First-principles data

amorphous SiO2 with 4.1 OH per nm², tricarbonyl(trimethylenemethane)ruthenium adsorbed on a full inhibitor layer of 1,3-diisopropylimidazol-2-ylidene (bound by IiPr + H* → C9H17N2*; 0.7 per nm²), 1.45 nm² cell by r2SCAN+rVV10 (remark: not checked against measurements; one patch of a glass that a learned potential made; the slab has a lower form) → molecular adsorption energy (negative if bound) -0.68 eV
Al₂O₃ (amorphous, bare surface), tricarbonyl(trimethylenemethane)ruthenium adsorbed on a full inhibitor layer of aniline (bound by aniline → C6H6N* + H*; 2.7 per nm²), cell footprint 1.11 nm² by ωB97M-V//r2SCAN+rVV10 (remark: not checked against measurements; one patch of a glass that a learned potential made) → molecular adsorption energy (negative if bound) -1.12 eV
W(110)-(2×1)-O (0.5 ML, threefold hollow sites), RuO4 adsorbed, cell footprint 1.13 nm² by rev-vdW-DF2//r2SCAN+rVV10 (remark: not checked against measurements; a bond of the adsorbed molecule is much longer than in the gas; includes a rearrangement of the surface) → molecular adsorption energy (negative if bound) -6.49 eV
bare Cu(111), bis(acetylacetonato)dicarbonylruthenium adsorbed, 1.48 nm² cell by rev-vdW-DF2//r2SCAN+rVV10 (remark: this method missed its lab check on desorption; the adsorbed molecule has a nearly broken bond) → molecular adsorption energy (negative if bound) -1.12 eV
amorphous WO₃ slab with a surface OH density of 4.1 per nm², modeling the native oxide on tungsten, tetrakis(dimethylamido)hafnium adsorbed on a full inhibitor layer of butylphosphonic acid (bound by BuPO3H2 + OH* → PC4H10O3* + H2O; 1.4 per nm²), cell footprint 1.46 nm² by rev-vdW-DF2//r2SCAN+rVV10 (remark: not checked against measurements; one patch of a glass that a learned potential made) → molecular adsorption energy (negative if bound) -1.30 eV
Rh(111) (clean surface), tetrakis(dimethylamido)hafnium adsorbed on a full inhibitor layer of aniline (bound by aniline → C6H6N* + ½ H2; 3.0 per nm²), cell footprint 0.99 nm² by rev-vdW-DF2//r2SCAN+rVV10 (remark: not checked against measurements; its electronic state is in doubt; r2SCAN+rVV10's magnetism here may be an artefact) → molecular adsorption energy (negative if bound) -0.95 eV
amorphous MoO3 with 4.1 OH per nm² (a model of molybdenum's native oxide), carrying the product of O-H* + Ru(EtCp)(NC4H4) → O-Ru(EtCp)* + pyrrole, H2 adsorbed, cell footprint 1.46 nm² by r2SCAN+rVV10 (remark: not checked against measurements; one patch of a glass that a learned potential made; the precursor's own reaction is doubtful) → molecular adsorption energy (negative if bound) -0.09 eV
bare TaN(100) (cubic, distorted), MoCl5 adsorbed on a full inhibitor layer of 3-hexyne (bound by hexyne → C6H9* + ½ H2; 3.2 per nm²), less one molecule per cell,, cell footprint 1.54 nm² by rev-vdW-DF2//r2SCAN+rVV10 (remark: not checked against measurements; its electronic state is in doubt; the ideal slab's distortion is peculiar to this cell) → molecular adsorption energy (negative if bound) -5.80 eV
Co(0001) (clean surface), bis(ethylcyclopentadienyl)ruthenium adsorbed on a full inhibitor layer of acetic acid (bound by AcOH → C2H3O2* + ½ H2; 6.8 per nm²), less one molecule per cell,, cell footprint 1.47 nm² by r2SCAN+rVV10 (remark: not checked against measurements) → molecular adsorption energy (negative if bound) -0.52 eV
hydroxylated m-ZrO₂(-111), bridging OH coverage 4.5 nm⁻², MoCl5 adsorbed on a full inhibitor layer of trimethoxy(propyl)silane (bound by Si(nPr)(OMe)3 + H* → SiC5H13O2* + CH4O; 2.3 per nm²), less one molecule per cell,, cell footprint 1.33 nm² by optB88-vdW//r2SCAN+rVV10 (remark: not checked against measurements) → molecular adsorption energy (negative if bound) -1.60 eV
bare TiN(100) slab, TiI4 adsorbed on a full inhibitor layer of aniline (bound by aniline → C6H6N* + ½ H2; 4.5 per nm²), cell footprint 1.78 nm² by optB88-vdW//r2SCAN+rVV10 (remark: not checked against measurements) → molecular adsorption energy (negative if bound) -0.64 eV
OH-terminated amorphous HfO₂ (6.7 OH nm⁻²), tetrakis(dimethylamido)hafnium adsorbed on a full inhibitor layer of imidazole (bound by imidazole + OH* → C3H3N2* + H2O; 3.3 per nm²), less one molecule per cell,, cell footprint 1.19 nm² by r2SCAN+rVV10 (remark: not checked against measurements; a better pose may have been missed; one patch of a glass that a learned potential made) → molecular adsorption energy (negative if bound) -1.27 eV
amorphous Si₃N₄ with 4.3×10¹⁴ cm⁻² NH₂ and 4.3×10¹⁴ cm⁻² NH, tricarbonyl(trimethylenemethane)ruthenium adsorbed on a full inhibitor layer of 1,2-ethanedithiol (bound by ethanedithiol + NH2* → C2H5S2* + NH3; 3.4 per nm²), cell footprint 1.16 nm² by rev-vdW-DF2//r2SCAN+rVV10 (remark: not checked against measurements; one patch of a glass that a learned potential made; the reference layer relaxed to a lower form; the slab has a lower form) → molecular adsorption energy (negative if bound) -0.46 eV
OH-covered wurtzite CoO(0001) (5.7 bridging OH/nm²) as a model for the native oxide on Co, tricarbonyl(trimethylenemethane)ruthenium adsorbed on a full inhibitor layer of 3-hexyne (bound by hexyne + H* → C6H11*; 2.8 per nm²), cell footprint 1.40 nm² by r2SCAN+rVV10 (remark: not checked against measurements) → molecular adsorption energy (negative if bound) -0.40 eV
Si₀.₅Ge₀.₅(100) with Si–Ge dimers each carrying OH on the Si and H on the Ge, the OH alternating sides along the row, MoO2Cl2 adsorbed on a full inhibitor layer of (dimethylamino)trimethylsilane (bound by SiMe3(NMe2) + H* → SiC3H9* + C2H7N; 3.3 per nm²), cell footprint 1.22 nm² by HSE06-D3(BJ)//r2SCAN+rVV10 (remark: not checked against measurements; one random arrangement of the alloy) → molecular adsorption energy (negative if bound) -0.47 eV
Mo(110) (clean surface), MoCl5 adsorbed on a full inhibitor layer of 1-hexene (bound by BuCHCH2 → BuCHCH2*; 3.3 per nm²), less one molecule per cell,, cell footprint 1.54 nm² by r2SCAN+rVV10 (remark: not checked against measurements; the inhibitors move aside, over an unknown barrier) → molecular adsorption energy (negative if bound) -6.43 eV